Simulation summary

At the r2SCAN+rVV10 level, a surface Ni atom (bonded to 6 Al and 4 Ni, and to C of the adsorbate; level with the adsorbate-free surface's top heavy atom) beside reacted Cr(CO)6 (split into C5CrO5 (on Al and Ni) and CO (on Ni)) on bare NiAl(110) (coverage 1.08 per nm²) (remark: other products may be lower) shows a length of the shortest nickel–aluminum bond of 2.45 Å, a longest Ni–Al bond length of 2.55 Å, a min. Ni-Ni bond distance of 2.83 Å, a largest bonded Ni–Ni distance of 2.98 Å and a Ni–C bond length to the adsorbate of 1.75 Å.